Simulation summary

compound	space group	functional	remark	E$_{form}$ [eV/atom]	expt.
Cr$_3$Mn$_2$RuV$_2$	Pmmm	SevenNet-l3i5 (machine-learned potential)	-	-0.08	-
CuSc$_2$Y	Cmcm	HSE06	doubtful: it includes the strain energy of another functional's geometry	-0.14	-
CuO$_6$ScSr$_2$	Fm$\bar{3}$m	SevenNet-0 (machine-learned potential)	-	-2.12	-
IrO$_4$Rb$_4$	C2/m	LDA	doubtful: it includes the strain energy of another functional's geometry	-1.50	-
ordered Al$_{0.5}$Ga$_{0.5}$Te	Cm	r2SCAN+D3(BJ)	-	-0.44	-
Y3Co2Zn	P4/mmm	PBEsol	-	-0.20	-
Sn3Si2C	Cm	LDA	doubtful: it includes the strain energy of another functional's geometry	0.39	-
GaGe$_3$Ta$_4$V$_4$	P2/m	r²SCAN	-	-0.29	-
Mo$_2$NbTe$_8$Ti	Pmm2	r2SCAN+rVV10	-	-0.43	-
MgSc$_4$Zr	P4/mmm	r2SCAN-L	doubtful: it includes the strain energy of another functional's geometry	0.00	-
KTl	P6$_3$/mmc	r²SCAN	-	-0.14	KTl (Cmce): formation enthalpy = -13.5 kcal/mol (298 K)
SnSiO4	P63mc	MACE-MPA-0 (machine-learned potential)	-	-2.13	-